{"formula": "AlAgGeS4", "sg": "P1", "xc": "r2SCAN meta-GGA", "optical transition energy (median) [eV]": 5.898, "ΔE vs. I-4 order [meV/atom]": 96.06}
{"formula": "Al2Ga2ZnMgO8", "sg": "Imm2", "case": "-0.5% biaxial strain in the (001) plane", "xc": "DFT (PBEsol)", "optical transition energy (median) [eV]": 10.63, "total energy per atom referenced to zero strain [meV/atom]": 0.534, "mean in-plane stress σ∥ (positive = tensile) [GPa]": -1.255}
{"formula": "Pb4GeS5", "sg": "I4", "case": "-1.6% biaxial strain in the (001) plane", "xc": "DFT (PBEsol)", "optical transition energy (median) [eV]": 2.464, "total energy per atom referenced to zero strain [meV/atom]": 6.758, "mean in-plane stress σ∥ (positive = tensile) [GPa]": -2.707}
{"formula": "Pb3MgSe2Te2", "sg": "Cmm2", "xc": "r2SCAN meta-GGA", "optical transition energy (median) [eV]": 2.978}
{"formula": "MoSi2", "sg": "P6422", "case": "on the lattice of TaSi2", "xc": "DFT (PBEsol)", "optical transition energy (median) [eV]": 2.358}
{"formula": "HfZr2S2Se4", "sg": "P3m1", "xc": "r2SCAN+rVV10", "optical transition energy (median) [eV]": 3.566}
{"formula": "Tl3SeO3F3", "sg": "R3m", "xc": "AK13", "optical transition energy (median) [eV]": 7.923}
{"formula": "SnHgSeTe", "sg": "P63mc", "xc": "DFT-LDA", "optical transition energy (median) [eV]": 2.667}
{"formula": "NiKO6I", "sg": "P312", "case": "+2.4% uniaxial strain along [0001]", "xc": "HSE06+BSE", "optical transition energy (median) [eV]": 4.758}
{"formula": "LiTiPtGa", "sg": "F-43m", "xc": "HSE06+BSE", "optical transition energy (median) [eV]": 3.141}
{"formula": "cubic Mg2Ge", "case": "-1% uniaxial strain along [001]", "xc": "mTASK", "optical transition energy (median) [eV]": 4.424}
{"formula": "hexagonal diamond Si", "sg": "P63/mmc", "xc": "AM05", "optical transition energy (median) [eV]": 3.748, "energy per atom referenced to the P43212 structure [meV/atom]": -114.5}
{"formula": "Pb3Te2Br2", "sg": "C2/m", "case": "+0.75% biaxial strain in the (001) plane", "xc": "DFT (PBEsol)", "optical transition energy (median) [eV]": 2.842, "total energy per atom referenced to zero strain [meV/atom]": 0.552, "mean in-plane stress σ∥ (positive = tensile) [GPa]": 0.380}
{"formula": "Mg2SeS", "sg": "Pmc21", "xc": "G0W0+BSE", "optical transition energy (median) [eV]": 6.208}
{"formula": "BaF2", "sg": "P63/mmc", "case": "at 8 GPa", "xc": "HSE06+BSE", "optical transition energy (median) [eV]": 12.24}
{"formula": "In2CuNaSe4", "sg": "Fmm2", "xc": "SCAN", "optical transition energy (median) [eV]": 4.093}
{"formula": "Al3BNP3", "sg": "Cm", "case": "+1% biaxial strain in the (010) plane", "xc": "r2SCAN meta-GGA", "optical transition energy (median) [eV]": 5.326, "total energy per atom referenced to zero strain [meV/atom]": 2.457, "mean in-plane stress σ∥ (positive = tensile) [GPa]": 2.566}
{"formula": "SiGe", "sg": "P-4m2", "xc": "r2SCAN meta-GGA", "optical transition energy (median) [eV]": 3.978}
{"formula": "AuCs5O2Te", "sg": "P4/mmm", "case": "+0.75% uniaxial strain along [001]", "xc": "SCAN+rVV10", "optical transition energy (median) [eV]": 6.021}
{"formula": "cubic ZnO2", "case": "+3% uniaxial strain along [110]", "xc": "DFT (PBEsol)", "optical transition energy (median) [eV]": 9.040, "total energy per atom referenced to zero strain [meV/atom]": 4.477, "stress along the uniaxial loading direction (positive for tension) [GPa]": 5.065}
{"formula": "MoO3", "sg": "Cc", "xc": "TASK", "optical transition energy (median) [eV]": 5.408}
{"formula": "Mg2PbCl6", "sg": "P-31m", "case": "+2.25% shear strain between [1-100] and [11-20]", "xc": "r2SCAN meta-GGA", "optical transition energy (median) [eV]": 9.757, "total energy per atom referenced to zero strain [meV/atom]": 0.688, "τ_shear [GPa]": 0.396}
{"formula": "TiPbGeO5", "sg": "C2/c", "xc": "TASK", "optical transition energy (median) [eV]": 7.697}
{"formula": "ZrPbSe3", "sg": "Pm-3m", "xc": "HSE06+BSE", "optical transition energy (median) [eV]": 2.248}